{"compound": "YSc2In2N5", "space_group": "I4/mmm", "method": "PET-OMAD-S (machine-learned potential)", "VRH shear modulus G [GPa]": 113.6, "E_VRH [GPa]": 280.4, "c11 [GPa]": 351.3, "c12 [GPa]": 72.71, "c13 [GPa]": 104.6, "c33 [GPa]": 314.3}
{"compound": "CsGaBiH (11-20) surface", "space_group": "P3m1", "system": "13.6 Å thick film", "method": "HISS", "theoretical Eg [eV]": 1.71}
{"compound": "MgLa2 (001) surface", "space_group": "Cmcm", "system": "14.3 Å thick film", "method": "DFT (PBEsol)", "remark": "doubtful: the cells may differ in a second way, such as a distortion that only some of them made, so their differences needn't come from the stated change", "electron work function [eV]": 3.18}
{"compound": "CsKNa2Te2", "space_group": "P-3m1", "method": "WC", "conduction-band effective mass [mₑ]": 0.21}